Simulation summary

1. Ba2IrAuGe(110) surface [#129], 8.7 Å film: GGA-PBEsol surface energy per unit area 0.63 J m-2
2. Ba2ZnSn(110) surface [#225], 11.6 Å film: LDA vacuum work function 2.78 eV
3. Ga3AlAs3Sb [R3m]: GGA-PBEsol B0 64 GPa
4. AsSe2 [C2/m]: HSE06+D3 computed band gap 1.16 eV
5. La2CoPdC [#123]: r²SCAN density of electronic states g(E) within roughly 0.4 eV on either side of the Fermi level 0.487 states/eV per atom, Hill-averaged shear modulus GH 36.13 GPa, polycrystalline Young's modulus (Hill) 96.86 GPa, elastic stiffness c11 175.1 GPa, elastic stiffness c12 63.64 GPa, elastic stiffness c13 37.34 GPa
6. ilmenite-type CaSnO3, copper-for-tin substitution (CuSn), 1 in 6: PBEsol+U net spin magnetization integrated over the cell 1 μB, maximum local spin moment 0.537 μB
7. Ta2CrB6 [P6/mmm], neutral Cr vacancy, 36-atom cell, from the pure elements: r²SCAN (remark: doubtful) defect formation enthalpy ΔHf 0.89 eV
8. Ga2Al8P4SbAs5 [#5]: GGA-PBEsol hole effective mass (harmonic mean over directions) 0.249 m0, energy relative to the composition-weighted average of GaAl4P2As3 and GaAl4P2Sb3 in their Imm2 forms 7.900 meV atom⁻¹
9. Pd12InSb3 [P4/mmm], Sn substituting for Sb (site 1 of 2), 1 in 6: r²SCAN density of electronic states g(E) within roughly 0.4 eV on either side of the Fermi level 0.380 states/eV per atom
10. double perovskite Ba2MgUO6, neutral magnesium-on-uranium antisite defect (MgU), 40-atom cell, from the pure elements: PET-OMat-S+D3(BJ) (machine-learned potential) defect formation enthalpy ΔHf 11.58 eV
11. Sc2Cu2Zn3(100) surface [#12], 12.5 Å film: HSE (remark: doubtful: it includes the strain energy of another functional's geometry) surface energy per unit area 1.39 J m-2
12. Sr2NH(11-20) surface [#166], 13.2 Å film: GGA-PBEsol conduction band minimum below the vacuum level 1.37 eV
13. HfPd9Bi2 [#123], neutral interstitial bismuth (Bi_i), 24-atom cell: optPBE-vdW density of electronic states g(E) within roughly 0.4 eV on either side of the Fermi level 0.351 states/eV per atom
14. BaH2TeO2F4(100) surface [#31], 8.2 Å film: GGA-PBEsol ionization potential (IP) 6.99 eV
15. Al5P2As2Sb [Cm], (010) surface, 8.0 Å film: HSE12s computed minimum direct energy gap 1.849 eV
16. Rh3In [#139], germanium-for-indium substitution (GeIn), 1 in 8: GGA-PBEsol substitutional energy -0.37 eV
17. TiTaGe [I4/mmm]: r²SCAN cell parameter a 3.796 Å, c-axis length 14.18 Å, ρ_calc 9.796 g cm⁻³, average distance from each atom to its closest neighbor 2.637 Å, minimum interatomic distance 2.613 Å
18. GaAl5P6 [#146]: PBEsol+SOC computed widest band gap in the vicinity of the Fermi level 1.702 eV, computed HOMO-LUMO energy gap ΔEHL 1.702 eV
19. AgHgF6 [P-1]: r²SCAN cell parameter a 5.559 Å, unit-cell edge length b 5.633 Å, c-axis length 5.639 Å
20. Rb2LiInF6 [#225]: r²SCAN cell parameter a 8.382 Å
21. Mg2Cd3S4Te(11-20) surface [#160], 8.3 Å film: LDA (remark: doubtful: it includes the strain energy of another functional's geometry) surface energy per unit area 0.47 J m-2
22. Ag4Al(101) surface [#87], 10.2 Å film: r²SCAN average distance from each atom to its closest neighbor 2.769 Å, film thickness (nucleus to nucleus) 9.279 Å, minimum interatomic distance 2.738 Å
23. BaZrSiO5 [#15], neutral hydrogen in an interstitial position (H_i), 32-atom cell: TM net spin magnetization integrated over the cell 1 μB
24. Fe3B2(101) surface [#127], 5.0 Å film: HSE (remark: doubtful: it includes the strain energy of another functional's geometry) surface energy per unit area 3.10 J m-2
25. Ta4Rh5(100) surface [#139], 8.4 Å film: GGA-PBEsol surface energy per unit area 2.95 J m-2
26. TaNi2Al2Ge [#139]: optB88-vdW (remark: doubtful: it includes the strain energy of another functional's geometry) E_f -0.33 eV atom⁻¹
27. delta-AuSn [#194], beryllium-for-gold substitution (BeAu), 1 in 16: PET-MAD-S 1.6 (machine-learned potential) substitutional energy 0.73 eV
28. GaBiTe2 [R-3m], (10-10) surface, 5.1 Å film: r²SCAN ionization potential (IP) 4.45 eV
29. 2H-CuAlO2 [P63/mmc], Cd substituting for Cu, 1 in 8: r²SCAN (remark: doubtful) substitutional energy 1.45 eV
30. Ga2PSb [Cm], (010) surface, 8.2 Å film: PBEsol+D3(BJ) conduction band minimum below the vacuum level 3.93 eV
31. ZrO2 [P42/nmc]: GW (G0W0 from r2SCAN) computed widest band gap in the vicinity of the Fermi level 5.672 eV, computed HOMO-LUMO energy gap ΔEHL 5.672 eV; vs experimental value: band gap = 5.8 eV (tetragonal)
32. CdZn3Se2Te2 [#25], neutral missing cadmium atom (VCd), 32-atom cell: optPBE-vdW (remark: doubtful: the k-points may have missed a band edge, or a crossing of bands) computed HOMO-LUMO energy gap ΔEHL 0.158 eV